DFT results

crystal; case; method; remark; final-minus-initial energy of the passivation reaction, exchanging atoms with molecular O2, at EF = Ev + Eg/2 of GaN [eV]; passivation reaction energy (negative if exothermic) from H2O, releasing H2 (Fermi level at mid-gap of GaN) [eV]
an N vacancy with added O near the interface of pseudomorphic Al0.25Ga0.75N on GaN(0001); 1.6 Å into the GaN from interface 1, the Ga face, (0001), of GaN against Al0.25Ga0.75N; r²SCAN; "one site in one model; not checked against measurements"; -5.36; -2.88